Q: What does r2SCAN shifted to the HSE06 gap give for SiO2 (P213)?
A: The photon energy hν at the 10 per micron onset of direct absorption is 9.54 eV, the α at 589 nm (direct transitions only) is 0.00 per μm and the theoretical maximum power conversion efficiency of a 0.5 μm thick solar cell from direct absorption is 0.0 %.

Task: estimate the r2SCAN shifted to the HSE06 gap result for IrCaLiH6 (F-43m).
Answer: photon energy hν at the 10 per micron onset of direct absorption 5.92 eV, α at 589 nm (direct transitions only) 0.00 per μm and theoretical maximum power conversion efficiency of a 0.5 μm thick solar cell from direct absorption 0.0 %

Q: What does r2SCAN shifted to the HSE06 gap give for Gd2C3O9 (I213)?
A: The photon energy hν at the 10 per micron onset of direct absorption is 7.81 eV, the α at 589 nm (direct transitions only) is 0.00 per μm and the theoretical maximum power conversion efficiency of a 0.5 μm thick solar cell from direct absorption is 0.0 %.

Task: estimate the r2SCAN+rVV10 shifted to the HSE06 gap result for AuRb2Br5 (I4mm).
Answer: photon energy hν at the 10 per micron onset of direct absorption 1.62 eV and theoretical maximum power conversion efficiency of a 0.5 μm thick solar cell from direct absorption 31.0 %

Task: estimate the r2SCAN shifted to the HSE06 gap with spin–orbit coupling result for IrRbFr2F6 (Fm-3m).
Answer: photon energy hν at the 10 per micron onset of direct absorption 8.65 eV, α at 589 nm (direct transitions only) 0.00 per μm and theoretical maximum power conversion efficiency of a 0.5 μm thick solar cell from direct absorption 0.0 %

Task: estimate the r2SCAN shifted to the HSE06 gap with spin–orbit coupling result for IrKCs2F6 (Fm-3m).
Answer: photon energy hν at the 10 per micron onset of direct absorption 8.96 eV, α at 589 nm (direct transitions only) 0.00 per μm and theoretical maximum power conversion efficiency of a 0.5 μm thick solar cell from direct absorption 0.0 %

Q: What does r2SCAN shifted to the HSE06 gap with spin–orbit coupling give for Pb2NaIO6 (Fm-3m)?
A: The photon energy hν at the 10 per micron onset of direct absorption is 4.43 eV, the α at 589 nm (direct transitions only) is 0.00 per μm and the theoretical maximum power conversion efficiency of a 0.5 μm thick solar cell from direct absorption is 0.0 %.

Task: estimate the r2SCAN+U shifted to the HSE06 gap result for Fr2NaCeI6 (Fm-3m).
Answer: photon energy hν at the 10 per micron onset of direct absorption 6.08 eV, α at 589 nm (direct transitions only) 0.00 per μm and theoretical maximum power conversion efficiency of a 0.5 μm thick solar cell from direct absorption 0.0 %

Q: What does r2SCAN+U+rVV10 shifted to the HSE06 gap give for Suzuki-type MnNa6Br8?
A: The photon energy hν at the 10 per micron onset of direct absorption is 5.78 eV, the α at 589 nm (direct transitions only) is 0.00 per μm and the theoretical maximum power conversion efficiency of a 0.5 μm thick solar cell from direct absorption is 0.0 %.

Q: What does r2SCAN+U shifted to the HSE06 gap give for Sc2CoO4 (Fd-3m)?
A: The photon energy hν at the 10 per micron onset of direct absorption is 5.32 eV, the α at 589 nm (direct transitions only) is 0.00 per μm and the theoretical maximum power conversion efficiency of a 0.5 μm thick solar cell from direct absorption is 0.0 %.

Q: What does r2SCAN shifted to the HSE06 gap give for NpBaO3 (Pm-3m)?
A: The photon energy hν at the 10 per micron onset of direct absorption is 3.71 eV, the α at 589 nm (direct transitions only) is 0.00 per μm and the theoretical maximum power conversion efficiency of a 0.5 μm thick solar cell from direct absorption is 0.7 %.

Q: What does r2SCAN shifted to the HSE06 gap give for Ga2O3 (Ia-3)?
A: The photon energy hν at the 10 per micron onset of direct absorption is 5.48 eV, the α at 589 nm (direct transitions only) is 0.00 per μm and the theoretical maximum power conversion efficiency of a 0.5 μm thick solar cell from direct absorption is 0.0 %.

Task: estimate the r2SCAN shifted to the HSE06 gap result for Li3SbO3 (I-43m).
Answer: photon energy hν at the 10 per micron onset of direct absorption 4.13 eV, α at 589 nm (direct transitions only) 0.00 per μm and theoretical maximum power conversion efficiency of a 0.5 μm thick solar cell from direct absorption 0.0 %

Task: estimate the r2SCAN shifted to the HSE06 gap result for K3Ir2O6 (R-3).
Answer: photon energy hν at the 10 per micron onset of direct absorption 1.05 eV and theoretical maximum power conversion efficiency of a 0.5 μm thick solar cell from direct absorption 30.2 %

Task: estimate the r2SCAN+rVV10 shifted to the HSE06 gap result for Rb2AgAuCl6 (I4/mmm).
Answer: photon energy hν at the 10 per micron onset of direct absorption 1.06 eV and theoretical maximum power conversion efficiency of a 0.5 μm thick solar cell from direct absorption 24.8 %

Task: estimate the r2SCAN+U shifted to the HSE06 gap result for Suzuki-type CoLi6Cl8.
Answer: photon energy hν at the 10 per micron onset of direct absorption 5.89 eV, α at 589 nm (direct transitions only) 0.00 per μm and theoretical maximum power conversion efficiency of a 0.5 μm thick solar cell from direct absorption 0.0 %

Task: estimate the r2SCAN shifted to the HSE06 gap result for CdMgRb2F6 (Fm-3m).
Answer: photon energy hν at the 10 per micron onset of direct absorption 8.20 eV, α at 589 nm (direct transitions only) 0.00 per μm and theoretical maximum power conversion efficiency of a 0.5 μm thick solar cell from direct absorption 0.0 %

Task: estimate the r2SCAN+rVV10 shifted to the HSE06 gap result for BaSb (P-6m2).
Answer: photon energy hν at the 10 per micron onset of direct absorption 1.68 eV and theoretical maximum power conversion efficiency of a 0.5 μm thick solar cell from direct absorption 8.7 %

Q: What does r2SCAN shifted to the HSE06 gap give for SnCaF6 (Fm-3m)?
A: The photon energy hν at the 10 per micron onset of direct absorption is 8.91 eV, the α at 589 nm (direct transitions only) is 0.00 per μm and the theoretical maximum power conversion efficiency of a 0.5 μm thick solar cell from direct absorption is 0.0 %.

Q: What does r2SCAN+rVV10 shifted to the HSE06 gap give for ReCs2Cl6 (Fm-3m)?
A: The photon energy hν at the 10 per micron onset of direct absorption is 3.32 eV, the α at 589 nm (direct transitions only) is 0.00 per μm and the theoretical maximum power conversion efficiency of a 0.5 μm thick solar cell from direct absorption is 1.2 %.

Task: estimate the r2SCAN shifted to the HSE06 gap result for Li6OsO6 (R-3).
Answer: photon energy hν at the 10 per micron onset of direct absorption 1.48 eV and theoretical maximum power conversion efficiency of a 0.5 μm thick solar cell from direct absorption 24.5 %

Q: What does r2SCAN+rVV10 shifted to the HSE06 gap give for ordered ZrI1.5Cl1.5 (Amm2)?
A: The photon energy hν at the 10 per micron onset of direct absorption is 0.98 eV and the theoretical maximum power conversion efficiency of a 0.5 μm thick solar cell from direct absorption is 24.6 %.

Q: What does r2SCAN shifted to the HSE06 gap give for fluorite-type HgF2?
A: The photon energy hν at the 10 per micron onset of direct absorption is 4.53 eV, the α at 589 nm (direct transitions only) is 0.00 per μm and the theoretical maximum power conversion efficiency of a 0.5 μm thick solar cell from direct absorption is 2.1 %.

Task: estimate the r2SCAN shifted to the HSE06 gap result for Cs2NaNdF6 (Fm-3m).
Answer: photon energy hν at the 10 per micron onset of direct absorption 9.66 eV, α at 589 nm (direct transitions only) 0.00 per μm and theoretical maximum power conversion efficiency of a 0.5 μm thick solar cell from direct absorption 0.0 %

Q: What does r2SCAN+rVV10 shifted to the HSE06 gap give for OsOBrCl (Imm2)?
A: The photon energy hν at the 10 per micron onset of direct absorption is 1.91 eV.

Task: estimate the r2SCAN+rVV10 shifted to the HSE06 gap result for OsAgRbBr6 (C2).
Answer: photon energy hν at the 10 per micron onset of direct absorption 1.97 eV and theoretical maximum power conversion efficiency of a 0.5 μm thick solar cell from direct absorption 30.0 %

Task: estimate the r2SCAN shifted to the HSE06 gap result for AlLiK2Cl6 (Fm-3m).
Answer: photon energy hν at the 10 per micron onset of direct absorption 6.90 eV, α at 589 nm (direct transitions only) 0.00 per μm and theoretical maximum power conversion efficiency of a 0.5 μm thick solar cell from direct absorption 0.0 %

Task: estimate the r2SCAN shifted to the HSE06 gap result for NpYRb2O6 (Fm-3m).
Answer: photon energy hν at the 10 per micron onset of direct absorption 3.94 eV, α at 589 nm (direct transitions only) 0.00 per μm and theoretical maximum power conversion efficiency of a 0.5 μm thick solar cell from direct absorption 0.7 %

Task: estimate the r2SCAN shifted to the HSE06 gap result for UPa3Rb4O12 (Im-3m).
Answer: photon energy hν at the 10 per micron onset of direct absorption 6.05 eV, α at 589 nm (direct transitions only) 0.00 per μm and theoretical maximum power conversion efficiency of a 0.5 μm thick solar cell from direct absorption 0.0 %

Task: estimate the r2SCAN+rVV10 shifted to the HSE06 gap result for TcFr2Cl6 (Fm-3m).
Answer: photon energy hν at the 10 per micron onset of direct absorption 4.27 eV, α at 589 nm (direct transitions only) 0.00 per μm and theoretical maximum power conversion efficiency of a 0.5 μm thick solar cell from direct absorption 0.9 %

Task: estimate the r2SCAN shifted to the HSE06 gap result for spinel CdAl2S4 (Fd-3m).
Answer: photon energy hν at the 10 per micron onset of direct absorption 4.54 eV, α at 589 nm (direct transitions only) 0.00 per μm and theoretical maximum power conversion efficiency of a 0.5 μm thick solar cell from direct absorption 0.8 %

Q: What does r2SCAN shifted to the HSE06 gap give for CaSrBaSeO6 (F-43m)?
A: The photon energy hν at the 10 per micron onset of direct absorption is 6.00 eV, the α at 589 nm (direct transitions only) is 0.00 per μm and the theoretical maximum power conversion efficiency of a 0.5 μm thick solar cell from direct absorption is 0.0 %.